formula	space group	case	theory	remark	ΔE relative to the P4/mmm configuration [meV per atom]
ordered ScAs₀.₅Sb₀.₅	Fd3̄m, #227	-	HSE06	doubtful: it includes the strain energy of another functional's geometry	-47.58
ordered PbSe₀.₅Te₀.₅	Imma, #74	-	r2SCAN	-	-13.71
Zr-Nb-Zn compound ZrNbZn₆	Amm2, #38	-	HSE06	doubtful: it includes the strain energy of another functional's geometry	1.486
ordered In₀.₅Ga₀.₅As	R3̄m, #166	-	RPA@r2SCAN	-	-31.02
Ir-Cu-Al compound Ir₃CuAl₄	I4/mmm, #139	I4/mmm order with 50% unlike pairs	r2SCAN+SOC	doubtful: it includes the strain energy of another functional's geometry	-1.500
Ba3CaS4	Pmma	-	LDA	doubtful: it includes the strain energy of another functional's geometry	-2.192
Ba-Mg-La-Fe compound BaMg₂LaFe	Imma, #74	C2/m order	PET-OMat-S (machine-learned potential)	-	71.28